tungsten on the hafnium site near the a-HfO2/1L-WSe2 interface, 5.9 Å into the amorphous HfO2 from interface 1, at a site bonded to 7 O by HISS (remark: one site in one model; shallow levels aren't counted) → thermodynamically stable charge state for a Fermi energy at the VBM of single-layer WSe2 2 e, equilibrium charge state (E_F at the 1L-WSe2 CBM) 0.00 e
O vacancy near the interface of amorphous Al2O3 on single-layer WSe2, 4.9 Å into the amorphous Al2O3 from interface 2, at a site bonded to 3 Al by r2SCAN+rVV10 (remark: one site in one model; shallow levels aren't counted; a lower structure may be missing) → thermodynamically stable charge state for a Fermi energy at the VBM of single-layer WSe2 2 e, equilibrium charge state (E_F at the 1L-WSe2 CBM) 0.00 e